Calculated properties

one O2 molecule on a freestanding h-BN monolayer with one hydrogen-passivated nanopore (a six-atom hexagon removed, 6 rim atoms, one H per rim atom) / r2SCAN+rVV10 (remark: r2SCAN+rVV10 missed its lab check on the few such cases measured; the molecule can also react with the sheet) / energy of the penetration transition state with respect to the free gas 1.03 eV / physisorption binding energy E_b (negative for a bound state) -0.124 eV / diffusion barrier through the sheet, starting from the physisorption site 1.15 eV
one H2 molecule on freestanding N-doped porous graphene (pore of one missing six-atom ring, 6 substitutional N atoms at the rim) / RPBE-D3(0) on r2SCAN+rVV10 geometries (remark: r2SCAN+rVV10 missed its lab check on the few such cases measured; the molecule can also react with the sheet; partly strain, at r2SCAN+rVV10's lattice constant) / energy of the penetration transition state with respect to the free gas 0.135 eV / diffusion barrier through the sheet, starting from the physisorption site 0.235 eV